GGA-PBE run on Pb3SiGe2C6 (P31m) finished: density = 7.971 g/cm³, mean NN distance = 2.017 Å, length of lattice vector a = 6.011 Å, cell parameter along the c axis = 5.773 Å, average distance between Si and its 4 nearest neighbours = 1.966 Å, average distance between Ge and its 4 nearest neighbours = 2.092 Å
r²SCAN+D3(BJ) run on Bi3SbSe3Te3 (Cm) finished: density = 7.218 g/cm³, mean NN distance = 2.916 Å, length of lattice vector a = 20.31 Å, b-axis length = 4.245 Å, cell parameter along the c axis = 7.354 Å, lattice angle β of the conventional cell = 96.71 deg
GGA-PBE run on Na4PdPtAs4 (C2/m) finished: density = 4.947 g/cm³, mean NN distance = 2.735 Å, length of lattice vector a = 13.61 Å, b-axis length = 5.979 Å, cell parameter along the c axis = 5.721 Å, lattice angle β of the conventional cell = 90.82 deg
r²SCAN run on Hf3ZrGa2 (Fmm2) finished: density = 10.77 g/cm³, mean NN distance = 2.785 Å, length of lattice vector a = 5.290 Å, b-axis length = 9.483 Å, cell parameter along the c axis = 9.420 Å, average distance between Zr and its 5 nearest neighbours = 2.867 Å
GGA-PBEsol run on In2GaAl2P2As3 (Pm) finished: density = 4.465 g/cm³, mean NN distance = 2.442 Å, length of lattice vector a = 7.046 Å, b-axis length = 4.076 Å, cell parameter along the c axis = 16.74 Å, lattice angle β of the conventional cell = 98.10 deg
GGA-PBEsol run on Pt4Al3Ge (R3) finished: density = 13.23 g/cm³, mean NN distance = 2.582 Å, length of lattice vector a = 6.910 Å, cell parameter along the c axis = 8.507 Å, average distance between Pt and its 7 nearest neighbours = 2.618 Å
GGA-PBEsol run on YInV2O8 (I-4) finished: density = 5.318 g/cm³, mean NN distance = 1.822 Å, length of lattice vector a = 4.958 Å, cell parameter along the c axis = 11.02 Å, average distance between Y and its 8 nearest neighbours = 2.332 Å, average distance between In and its 8 nearest neighbours = 2.297 Å
GGA-PBE run on K2La2ZrSn3O12 (I4mm) finished: density = 5.917 g/cm³, mean NN distance = 2.210 Å, length of lattice vector a = 5.813 Å, cell parameter along the c axis = 16.53 Å, average distance between Sn and its 6 nearest neighbours = 2.070 Å, average distance between Zr and its 6 nearest neighbours = 2.083 Å
GGA-PBEsol run on CsPbBrCl2 (Pmn21) finished: density = 4.808 g/cm³, mean NN distance = 2.975 Å, length of lattice vector a = 4.454 Å, b-axis length = 9.322 Å, cell parameter along the c axis = 16.33 Å, average distance between each Br atom and its closest neighbour = 3.018 Å
GGA-PBEsol run on Os4GeSn3 (R3) finished: density = 14.91 g/cm³, mean NN distance = 2.560 Å, length of lattice vector a = 7.293 Å, cell parameter along the c axis = 8.631 Å, average distance between Os and its 13 nearest neighbours = 2.918 Å
r²SCAN run on Bi2O2IBr (Pmn21) finished: density = 7.425 g/cm³, mean NN distance = 2.496 Å, length of lattice vector a = 3.970 Å, b-axis length = 7.637 Å, cell parameter along the c axis = 9.689 Å, average distance between Br and its 3 nearest neighbours = 3.224 Å
GGA-PBEsol run on TaNb2WO8 (P-1) finished: density = 8.165 g/cm³, mean NN distance = 2.001 Å, length of lattice vector a = 4.940 Å, b-axis length = 5.647 Å, cell parameter along the c axis = 5.692 Å, average distance between Nb and its 6 nearest neighbours = 2.052 Å
GGA-PBE run on Co3RuSi8 (Pm-3m) finished: density = 5.180 g/cm³, mean NN distance = 2.340 Å, length of lattice vector a = 5.441 Å, average distance between Co and its 8 nearest neighbours = 2.332 Å
GGA-PBE run on Fe2Pt2NiPd (P1) finished: density = 13.35 g/cm³, mean NN distance = 2.598 Å, length of lattice vector a = 5.374 Å, b-axis length = 5.378 Å, cell parameter along the c axis = 7.049 Å, average distance between Ni and its 12 nearest neighbours = 2.691 Å
PBE+D3(BJ) run on BiSbNb2Cl16 (C2) finished: density = 3.154 g/cm³, mean NN distance = 2.384 Å, length of lattice vector a = 12.42 Å, b-axis length = 15.01 Å, cell parameter along the c axis = 7.338 Å, lattice angle β of the conventional cell = 123.5 deg
GGA-PBEsol run on La2LiAg3 (R-3m) finished: density = 7.684 g/cm³, mean NN distance = 2.925 Å, length of lattice vector a = 5.861 Å, cell parameter along the c axis = 13.26 Å, average distance between Ag and its 6 nearest neighbours = 2.881 Å, average distance between Li and its 6 nearest neighbours = 2.783 Å
GGA-PBEsol run on Pd6SiGe2 (P-6) finished: density = 10.31 g/cm³, mean NN distance = 2.481 Å, length of lattice vector a = 6.609 Å, cell parameter along the c axis = 3.456 Å, average distance between Ge and its 9 nearest neighbours = 2.591 Å, average distance between Si and its 9 nearest neighbours = 2.528 Å
GGA-PBEsol run on Ca12N4AsP3 (Pm) finished: density = 2.858 g/cm³, mean NN distance = 2.490 Å, length of lattice vector a = 6.580 Å, b-axis length = 9.363 Å, cell parameter along the c axis = 6.647 Å, lattice angle β of the conventional cell = 90.01 deg
GGA-PBEsol run on Bi2Se2S (Pnma) finished: density = 7.562 g/cm³, mean NN distance = 2.751 Å, length of lattice vector a = 11.66 Å, b-axis length = 4.058 Å, cell parameter along the c axis = 11.28 Å, average distance between Se and its 3 nearest neighbours = 2.930 Å
r²SCAN run on LaCuPt4 (Cmmm) finished: density = 15.09 g/cm³, mean NN distance = 2.700 Å, length of lattice vector a = 5.481 Å, b-axis length = 8.978 Å, cell parameter along the c axis = 4.397 Å, average distance between Cu and its 6 nearest neighbours = 2.634 Å
PBE+D3(BJ) run on Bi4Se5S (Pm) finished: density = 7.541 g/cm³, mean NN distance = 2.861 Å, length of lattice vector a = 7.140 Å, b-axis length = 4.122 Å, cell parameter along the c axis = 9.739 Å, lattice angle β of the conventional cell = 104.1 deg
GGA-PBE run on NaLi3C2O6 (C2/m) finished: density = 1.966 g/cm³, mean NN distance = 1.557 Å, length of lattice vector a = 9.675 Å, b-axis length = 4.892 Å, cell parameter along the c axis = 5.849 Å, lattice angle β of the conventional cell = 91.30 deg
GGA-PBEsol run on AlB3As4 (P-43m) finished: density = 4.689 g/cm³, mean NN distance = 2.157 Å, length of lattice vector a = 5.029 Å, average distance between As and its 4 nearest neighbours = 2.181 Å
GGA-PBEsol run on InGaAl2P3As (Pm) finished: density = 3.810 g/cm³, mean NN distance = 2.396 Å, length of lattice vector a = 6.888 Å, b-axis length = 3.970 Å, cell parameter along the c axis = 13.15 Å, lattice angle β of the conventional cell = 99.84 deg
PBE+D3(BJ) run on TaVMoWO11 (R3m) finished: density = 5.092 g/cm³, mean NN distance = 1.788 Å, length of lattice vector a = 5.561 Å, cell parameter along the c axis = 25.12 Å, average distance between Mo and its 4 nearest neighbours = 1.770 Å, average distance between W and its 4 nearest neighbours = 1.793 Å
GGA-PBE run on InGaN2 (P-4m2) finished: density = 6.397 g/cm³, mean NN distance = 2.039 Å, average distance between In and its 4 nearest neighbours = 2.163 Å, average distance between Ga and its 4 nearest neighbours = 1.997 Å
PBE+D3(BJ) run on Ga6TeS2Se3 (P321) finished: density = 4.761 g/cm³, mean NN distance = 2.441 Å, length of lattice vector a = 6.524 Å, cell parameter along the c axis = 16.03 Å, average distance between Te and its 3 nearest neighbours = 2.655 Å, average distance between S and its 3 nearest neighbours = 2.373 Å
GGA-PBE run on Si5Ge3 (P-43m) finished: density = 3.431 g/cm³, mean NN distance = 2.400 Å, length of lattice vector a = 5.577 Å, average distance between Ge and its 4 nearest neighbours = 2.425 Å, average distance between Si and its 4 nearest neighbours = 2.409 Å
GGA-PBEsol run on Rh2O3(II)-type Al2O3 finished: density = 4.044 g/cm³, mean NN distance = 1.865 Å, length of lattice vector a = 7.030 Å, b-axis length = 4.813 Å, cell parameter along the c axis = 4.949 Å, average distance between Al and its 6 nearest neighbours = 1.930 Å [observed: Al2O3 (α (corundum), R-3c): density = 3.97 g/cm³ (298 K)]
GGA-PBEsol run on SnSiO4 (I4_1md) finished: density = 5.811 g/cm³, mean NN distance = 1.813 Å, length of lattice vector a = 6.381 Å, cell parameter along the c axis = 5.916 Å, average distance between Si and its 6 nearest neighbours = 1.843 Å
GGA-PBE run on AlAg3 (Pm-3m) finished: density = 8.493 g/cm³, mean NN distance = 2.894 Å, length of lattice vector a = 4.093 Å, average distance between Al and its 12 nearest neighbours = 2.894 Å, average distance between Ag and its 12 nearest neighbours = 2.894 Å [observed: AlAg3 (Mn type (cP20), P4332): density = 8.7 g/cm³]
r²SCAN run on InGa3B2P6 (C2) finished: density = 4.157 g/cm³, mean NN distance = 2.132 Å, length of lattice vector a = 11.60 Å, b-axis length = 5.221 Å, cell parameter along the c axis = 7.378 Å, lattice angle β of the conventional cell = 108.2 deg